r²SCAN+rVV10 predicts that an iridium atom occupying a ruthenium lattice site (IrRu) in RuCa$_{6}$O$_{8}$ in Fm$\bar{3}$m, No. 225 (1 in every 4 substituted) has a N(E) within ~0.4 eV of E$_{F}$ of 0.217 states/eV per atom, a spin polarization near E$_{F}$ of -72.78 %, a total spin moment m$_{s}$ of the cell of 6.996 μB and a highest spin magnetic moment among all atomic sites of 1.484 μB.
BEEF-vdW gives InNb$_{3}$ in Pm$\bar{3}$n, No. 223 a N(E) within ~0.4 eV of E$_{F}$ of 1.337 states/eV per atom.
optB88-vdW gives Ir$_{2}$TiCaGe in I$\bar{4}$m2, No. 119 a N(E) within ~0.4 eV of E$_{F}$ of 0.694 states/eV per atom.
HISS gives a neutral In vacancy in ScZnIn2 in Cmcm (32-atom cell) a N(E) within ~0.4 eV of E$_{F}$ of 0.365 states/eV per atom.
DFT (PBEsol) gives Cr substituting for Pd (site 2 of 2) in D022 NbPd3 in I4/mmm (1 in 27) a N(E) within ~0.4 eV of E$_{F}$ of 0.555 states/eV per atom, a spin polarization near E$_{F}$ of -7.31 %, a total spin moment m$_{s}$ of the cell of 3.786 μB and a highest spin magnetic moment among all atomic sites of 3.002 μB.
DFT-LDA gives CoGa$_{3}$Zr$_{8}$ in P422, No. 89 a N(E) within ~0.4 eV of E$_{F}$ of 1.272 states/eV per atom.
r2SCAN meta-GGA gives ZnNiYSi$_{2}$ in I$\bar{4}$m2, No. 119 a N(E) within ~0.4 eV of E$_{F}$ of 0.234 states/eV per atom.
DFT-LDA gives IrB$_{3}$ in P6$_{3}$/mmc, No. 194 a N(E) within ~0.4 eV of E$_{F}$ of 0.418 states/eV per atom.